Computed values

formula  symmetry  method  density [g/cm³]  energy above competing phases [meV/atom]  cohesive energy [eV/atom]  states at Fermi level [per eV per atom]  measured
CaNi5  P6/mmm  DFT (r2SCAN)  6.90  1  4.30  0.87  density 6.61 g/cm³ (CaCu5 type, calculated from lattice parameters)